Computed values

When ordered Ta0.5Nb0.5As0.25P0.75 [Cm, monoclinic] is calculated with r²SCAN (remark: doubtful: it includes the strain energy of another functional's geometry), the ΔH_f is -0.94 eV atom⁻¹.

When Co4ZnPb [P-6m2, hexagonal] is calculated with PBEsol (remark: doubtful: it includes the strain energy of another functional's geometry), the ΔH_f is 0.45 eV atom⁻¹.

When Si2CGe [P-6m2, hexagonal] is calculated with rev-vdW-DF2, the ΔH_f is 1.23 eV atom⁻¹.

We ran AM05 on ScHfRu2 [P4/mmm] and found that its ΔH_f is -0.67 eV atom⁻¹.

We ran LDA on SbBiSeTe2 [R3m] and found that its ΔH_f is -0.22 eV atom⁻¹.

When ZrTaNb4N6 [P3m1, trigonal] is calculated with PBEsol, the ΔH_f is -1.43 eV atom⁻¹.

We ran SevenNet-l3i5 (machine-learned potential) on zincblende MoN and found that its ΔH_f is -0.10 eV atom⁻¹. Experimentally, MoN (phase not stated) has a formation enthalpy of -17 kcal/mol, or -0.369 eV/atom.

When Ca3In3CdPb [R-3m, rhombohedral] is calculated with PBEsol, the ΔH_f is -0.25 eV atom⁻¹.

When SiC [C2, monoclinic] is calculated with rSCAN (remark: doubtful: it includes the strain energy of another functional's geometry), the ΔH_f is 0.46 eV atom⁻¹. When SiC (β, cubic, F-43m) is measured, the formation enthalpy is -65.3 kJ/mol (298 K).

We ran PBEsol on TiSnSi2O8 [Immm, orthorhombic] and found that its ΔH_f is -2.53 eV atom⁻¹.

We ran PBEsol on ScHf2TaO8 [I-4, tetragonal] and found that its ΔH_f is -3.43 eV atom⁻¹.

When VCo2Pb [Fm-3m, cubic] is calculated with PBE, the ΔH_f is 0.29 eV atom⁻¹.